{"compound": "MgCu2-type V2Zr", "system": "neutral vanadium-on-Zr antisite, 24-atom cell", "method": "r2SCAN", "density of states within about 0.4 eV of the Fermi level [states/eV per atom]": 1.839}
{"compound": "ordered W0.75Mo0.25Si2", "space_group": "P2/m, No. 10", "system": "neutral W-on-Si antisite (W(Si)) (site 3 of 4), 24-atom cell", "method": "SCAN", "density of states within about 0.4 eV of the Fermi level [states/eV per atom]": 0.317}
{"compound": "Mo6S8Sb", "space_group": "R-3, No. 148", "system": "substitutional Cl impurity at the S site (Cl(S)) (next to 4 Mo), 6.25% Cl", "method": "rev-vdW-DF2", "remark": "doubtful", "density of states within about 0.4 eV of the Fermi level [states/eV per atom]": 0.342}
{"compound": "AlFe2O4 spinel", "method": "PBE+U", "density of states within about 0.4 eV of the Fermi level [states/eV per atom]": 0.293, "spin polarisation near the Fermi level [%]": -100, "largest spin moment on one atom [μB]": 4.145}
{"compound": "CoMoSi", "space_group": "F-43m, No. 216", "system": "neutral H interstitial defect (H(i)), 24-atom cell", "method": "revPBE", "remark": "doubtful", "density of states within about 0.4 eV of the Fermi level [states/eV per atom]": 0.940}
{"compound": "Cu3Au-type NiPt3", "system": "neutral vacant Ni site (Va(Ni)), 32-atom cell", "method": "PBE", "density of states within about 0.4 eV of the Fermi level [states/eV per atom]": 1.412, "spin polarisation near the Fermi level [%]": -1.34, "largest spin moment on one atom [μB]": 0.898}
{"compound": "Ni2B", "space_group": "I4/mcm", "method": "PBEsol", "density of states within about 0.4 eV of the Fermi level [states/eV per atom]": 0.647}
{"compound": "Heusler Ag2InLa", "method": "r2SCAN", "density of states within about 0.4 eV of the Fermi level [states/eV per atom]": 0.411}
{"compound": "Hf3InN4", "space_group": "Pm-3m, No. 221", "system": "neutral vacant Hf site (Va(Hf)), 64-atom cell", "method": "PBEsol", "remark": "doubtful", "density of states within about 0.4 eV of the Fermi level [states/eV per atom]": 0.300}
{"compound": "palladium diselenide (PdSe2)", "space_group": "Pa-3, No. 205", "system": "substitutional Cu impurity at the Pd site (Cu(Pd)), 25% Cu", "method": "SCAN", "density of states within about 0.4 eV of the Fermi level [states/eV per atom]": 0.555}
{"compound": "CGe4Si7", "space_group": "Cm", "system": "neutral Si vacancy (site 3 of 7), 36-atom cell", "method": "LDA", "density of states within about 0.4 eV of the Fermi level [states/eV per atom]": 0.161}
{"compound": "Au3Pt5", "space_group": "I4/mmm, No. 139", "method": "AM05", "density of states within about 0.4 eV of the Fermi level [states/eV per atom]": 0.926}